Computed values

Task: estimate the r²SCAN result for PdMn2N [R-3m, rhombohedral].
Answer: resistivity times mean free path along worst axis 35.1 ×10⁻¹⁶ Ω m²

Task: estimate the r²SCAN result for Sn-119 Mossbauer data on Sn4CuIrLa2 [Amm2, orthorhombic].
Answer: mean isomer shift against CaSnO3 or SnO2 1.79 mm/s

Q: What does r²SCAN give for Ga3Zn2Ca3 [Cmcm, orthorhombic]?
A: The interband ε2 (0.5 eV) is 56, the interband ε2 (0.75 eV) is 36, the interband ε2 (1 eV) is 21, the interband ε2 (1.25 eV) is 18, the interband ε2 (1.5 eV) is 28 and the interband ε2 (2 eV) is 19.

Task: estimate the r²SCAN result for HfCrZn4 [F-43m].
Answer: nearest neighbours (Zn–Zn) 2.50 Å, nearest neighbours (Cr–Zn) 2.94 Å and nearest neighbours (Hf–Zn) 2.94 Å

Q: What does r2SCAN+U give for quadruple perovskite Mn4Cu3SmO12?
A: The shear modulus is 109 GPa, the Young's modulus is 280 GPa, the Poisson ratio is 0.29, the density is 6.49 g/cm³, the hydrostatic bulk modulus is 218 GPa and the universal anisotropy index is 0.01.

Task: estimate the r²SCAN result for GaEu2O3F [P4/nmm, tetragonal].
Answer: interband ε2 (0.5 eV) 1.9, interband ε2 (0.75 eV) 1.1, interband ε2 (1 eV) 0.82, interband ε2 (1.25 eV) 0.80, interband ε2 (1.5 eV) 0.94 and interband ε2 (2 eV) 2.7

Q: What does r²SCAN give for Ru-99 Mossbauer data on Ru2MoMg [P4/mmm, tetragonal]?
A: The isomer shift against Ru metal (Ru) is -0.13 mm/s, the quadrupole coupling (Ru) is -0.11 mm/s, the field gradient Vzz (Ru) is -1.44 ×10²¹ V/m² and the field gradient's asymmetry (Ru) is 0.00.

Task: estimate the r²SCAN result for AlAg3La2 [Cm, monoclinic].
Answer: colour CIELAB (L*) 81, colour CIELAB (a*) 0.00, colour CIELAB (b*) 8 and colour CIELAB (C*) 8

Q: What does r2SCAN shifted to the HSE06 gap give for LaPbO2Cl [P21/m, monoclinic]?
A: The onset of direct absorption at 1 per μm is 4.40 eV, the computed onset above band gap is 0.16 eV, the onset of direct absorption at 10 per μm is 5.00 eV, the direct absorption at 589 nm is 0.00 per μm and the efficiency of an ideal solar cell 0.5 μm thick by direct absorption is 0.0 %.

Q: What does r2SCAN+rVV10 give for C12H10CdN2O8 [P2/c, monoclinic]?
A: The nearest neighbours (Cd–O) is 2.26 Å.

Q: What does r2SCAN shifted to the HSE06 gap give for Bi5Nb2O12 [C2/m]?
A: The computed onset above band gap is 0.13 eV, the onset of direct absorption at 10 per μm is 1.75 eV, the direct absorption at 589 nm is 0.25 per μm and the efficiency of an ideal solar cell 0.5 μm thick by direct absorption is 16.2 %.

Task: estimate the r²SCAN result for Sn3Cu2 [R-3c, rhombohedral].
Answer: unscreened plasma energy of free electrons 5.99 eV, least unscreened plasma energy over polarisations 5.91 eV, lowest plasmon 14.06 eV, plasmonic quality −ε1/ε2 at 633 nm 1.4, sunlight absorbed by an opaque piece 19 % and daylight through a 10 nm film 15 %

Q: What does r²SCAN give for CuMg3Y2 [R-3m, rhombohedral]?
A: The mean Bader charge (Y) is 1.17 e and the mean Bader charge (Cu) is -2.40 e.

Task: estimate the r²SCAN result for Al3RuHf2 [R-3m, rhombohedral].
Answer: states at the Fermi level per eV per atom of its element (Hf 5d) 1.25, states at the Fermi level per eV per atom of its element (Ru 4d) 0.81 and states at the Fermi level per eV per atom of its element (Al 3p) 0.23

Q: What does r2SCAN+rVV10 give for Sb-121 Mossbauer data on ordered Cs0.5K0.5HgSb [P-3m1, trigonal]?
A: The isomer shift against InSb (Sb) is 0.07 mm/s, the quadrupole coupling (Sb) is 14.22 mm/s, the field gradient Vzz (Sb) is -32.4 ×10²¹ V/m² and the field gradient's asymmetry (Sb) is 0.00.

Task: estimate the r²SCAN result for cubic AlNa3H6.
Answer: computed band gap 3.13 eV

Task: estimate the r2SCAN+rVV10 result for C8H8Ag2N4O5S [P-1].
Answer: elastic constant (C45) -10.3 GPa, elastic constant (C46) 5.2 GPa and elastic constant (C56) -4.9 GPa

Task: estimate the r²SCAN result for ordered LaPd2Ga0.5Al0.5 [P-3m1, trigonal].
Answer: field gradient Vzz (La) -9.81 ×10²¹ V/m², field gradient's asymmetry (La) 0.00, quadrupole coupling size (La) 48.9 MHz, highest NQR line (La) 10.5 MHz, field gradient Vzz (Ga) 9.95 ×10²¹ V/m² and field gradient's asymmetry (Ga) 0.00

Task: estimate the r²SCAN result for Sn2RhMg [Cmcm, orthorhombic].
Answer: plasma frequency 4.38 eV, rms Fermi velocity 6.83 ×10⁵ m/s, resistivity times mean free path 18.8 ×10⁻¹⁶ Ω m², lowest plasma frequency 3.65 eV, highest plasma frequency 5.05 eV and resistivity times mean free path along best axis 14.2 ×10⁻¹⁶ Ω m²

Task: estimate the r²SCAN result for Fe6ZrGe6 [P6/mmm, hexagonal].
Answer: magnetic moment 0.00 μB per atom

Task: estimate the r2SCAN+rVV10 result for AgSO3F [C2/m].
Answer: nearest neighbours (S–O) 1.44 Å, nearest neighbours (S–F) 1.60 Å and nearest neighbours (Ag–O) 2.29 Å

Task: estimate the r²SCAN result for Ru3CaB2 [P6/mmm, hexagonal].
Answer: field gradient Vzz (Ca) 5.29 ×10²¹ V/m², field gradient's asymmetry (Ca) 0.00, quadrupole coupling size (Ca) 5.22 MHz, highest NQR line (Ca) 1.12 MHz, field gradient Vzz (Ru) 9.42 ×10²¹ V/m² and field gradient's asymmetry (Ru) 0.90

Q: What does r2SCAN+rVV10 give for MnN2F2 [C2/m, monoclinic]?
A: The hole mass within layers is 3.1 m_e, the hole density of states mass is 6.0 m_e, the effective density of valence states at 300 K is 3.7e+20 per cm³ and the distance to the next valence band of its spin is 0.00 eV.

Q: What does r²SCAN give for ZrSmF7 [P21, monoclinic]?
A: The bulk modulus is 52 GPa.